DFT results

Calculations on cubic Li₃SbS₄ (space group #215) with PET-OMAD-S (machine-learned potential) (remark: without LO-TO splitting) yield an ω_max(Γ) of 402 1/cm.
Calculations on tetragonal ordered BeMg₀.₅Hg₀.₅Se₂ (space group #82) with PBEsol yield an E_f of -0.73 eV atom⁻¹.
Calculations on monoclinic GaAl₄Sb₂N₃ (space group #5) with PBEsol (remark: without LO-TO splitting) yield an ω_max(Γ) of 743 1/cm.
Calculations on trigonal ordered Sn₀.₂₅Si₀.₇₅ (space group #156) with rSCAN (remark: doubtful: the gap is so narrow that the bands may be crossed or inverted) yield a computed band-gap energy of 0.14 eV.
Calculations on orthorhombic Ba₄BiAsO₈ (space group #65) (uniaxial strain ε = -1.5% along [100]) with r2SCAN+D3(BJ)+SOC yield an average volume per atom of 16.5 Å3/atom.
Calculations on triclinic Ca₂V₂O₇ (space group #2) with r²SCAN yield a frequency of the lowest Γ-point optical mode (negative values denote imaginary frequencies) of 63.00 1/cm, a mean clamped-ion dielectric constant of 3.776 and a long-wavelength index of refraction (isotropic average) of 1.943.
Calculations on monoclinic AgSr₂LaSe₄ (space group #10) with PET-OMat-S (machine-learned potential) yield an E_f of -1.61 eV atom⁻¹.
With r²SCAN, we obtain for Be4Zn3CdSe8 (space group P1) an average volume per atom of 20.4 Å3/atom.
With HISS, we obtain for Ga2PSb (space group Cm) a computed lowest direct band-gap energy E_dir of 1.446 eV.
With HSE06, we obtain for RbSnInBr4Cl2 (space group C2) a computed band-gap energy of 3.09 eV.
Calculations on LaAg4Ga2 (space group I4/mmm) with r²SCAN yield a ρab (phonon-limited, 300 K) of 41.09 μΩ·cm, a c-axis resistivity due to electron-phonon scattering at 300 K of 30.06 μΩ·cm, an EPC constant λ of 0.680 and an electronic MFP λe (T = 300 K) of 4.599 nm.
Calculations on monoclinic CdHg₂S₂Se (space group #5) with PBEsol yield a bulk modulus B0 of 30 GPa.
Calculations on tetragonal CoNi₂Ga (space group #123) with SCAN+rVV10 yield a net magnetization of 0.53 μ_B/atom.
Calculations on tetragonal Zr₄AgCu (space group #123) with LAK (remark: doubtful: it includes the strain energy of another functional's geometry) yield an E_f of -0.05 eV atom⁻¹.
Calculations on monoclinic ordered NaHgTe₀.₅Se₀.₅ (space group #12) with r²SCAN (remark: without LO-TO splitting) yield an ω_max(Γ) of 222 1/cm.
With PBEsol, we obtain for orthorhombic BaSrPdAg (space group #38) ((001) biaxial strain, ε = -2%) an electronic density of states near the Fermi level (within about 0.2 eV) of 0.504 states/eV per atom, a mean Fermi velocity ⟨vF⟩ of 5.108 10⁵ m/s, an E(ε) − E(0) of 4.305 meV atom⁻¹ and an avg. in-plane stress (+ = tension) of -1.170 GPa.